We ran LAK on ZnCdSn2O6 [R3, No. 146] (+1.2% uniaxial strain along [0001]) and found that its calculated band gap is 1.93 eV. We ran r²SCAN on KAgO [I4/mmm, No. 139] (+3% shear strain between [110] and [001]) (remark: doubtful) and found that its hole mass (harmonic mean over directions) is 3.249 m_e. When NbWMo [Fmm2, No. 42] (+3.6% biaxial strain in the (001) plane, other dimensions held) is calculated with optB88-vdW, the density of states within about 0.2 eV of the Fermi level is 0.527 states/eV per atom and the mean Fermi velocity is 7.491 10⁵ m/s. We ran PET-OMat-S+D3(BJ) (machine-learned potential) on 1T-hafnium diselenide and found that its volume is 24.3 Å³ per atom. We ran LDA on Sb2As2Se3Te3 [Pm, No. 6] (+2.4% uniaxial strain along [100]) (remark: doubtful: the gap is so narrow that the bands may be crossed or inverted) and found that its calculated band gap is 0.09 eV. When Mg2Cd4S3Se3 [P3m1, No. 156] is calculated with PET-MAD-S 1.6 (machine-learned potential), the bulk modulus is 54 GPa. We ran MACE-MPA-0 (machine-learned potential) on ZrWSn2Se4S4 [C2/m, No. 12] (+1.5% biaxial strain in the (100) plane) and found that its energy relative to the unstrained cell is 2.432 meV/atom and its mean in-plane stress, positive in tension is 1.001 GPa. When NbW3S4Se4 [Pm] is calculated with r2SCAN+D3(BJ), the lattice constant a is 5.663 Å, the lattice constant b is 3.276 Å, the lattice constant c is 12.66 Å, the density is 7.696 g/cm³, the mean distance to the nearest neighbour is 2.450 Å and the β of the conventional cell is 90.24 °. When TiSnTe4 [P-3m1, No. 164] is calculated with PBE+D3(BJ), the energy of formation is -0.37 eV per atom. When Li2GeMoO6 [R-3, No. 148] (at 6 GPa) is calculated with r²SCAN, the lattice constant a is 4.950 Å, the lattice constant c is 12.96 Å, the density is 5.044 g/cm³, the mean distance to the nearest neighbour is 1.884 Å, the shortest distance from Mo to its first shell of neighbours is 1.901 Å and the longest distance from Mo to its first shell of neighbours is 1.901 Å. We ran r²SCAN on Y2Lu5GaN8 [P4/mmm, No. 123] and found that its hole mass (harmonic mean over directions) is 0.306 m_e, its shear modulus (Hill average) is 136.7 GPa, its Young's modulus (Hill average) is 327.5 GPa, its elastic constant C11 is 354.7 GPa and its elastic constant C12 is 85.20 GPa. We ran GGA-PBEsol on InGa2ScN4 [P-42m] and found that its density is 5.660 g/cm³, its mean distance to the nearest neighbour is 2.007 Å, its lattice constant a is 4.661 Å, its lattice constant c is 4.798 Å and its mean distance from the Sc site to its 4 nearest neighbours is 2.076 Å. We ran GFN1-xTB (tight binding) on Ga7N2P5 [R3m, No. 160] and found that its lowest optical phonon at the zone centre (negative if imaginary) is 39.25 cm⁻¹. We ran GGA-PBEsol on InGaAl2Sb4 [Pm, No. 6] (-1.5% uniaxial strain along [001]) and found that its energy relative to the unstrained cell is 1.536 meV/atom and its uniaxial stress, positive in tension is -1.058 GPa. We ran PET-OMat-S (machine-learned potential) on a sheet of WMoS2Se2 (+1.5% biaxial strain in its plane) and found that its energy relative to the unstrained cell is 5.837 meV/atom and its mean in-plane stress, positive in tension is 1.997 N/m. When ordered CdSe0.5Te0.5 [P-4m2, No. 115] (+1% biaxial strain in the (001) plane) is calculated with optB88-vdW (remark: without LO-TO splitting), the top optical phonon is 158 cm⁻¹.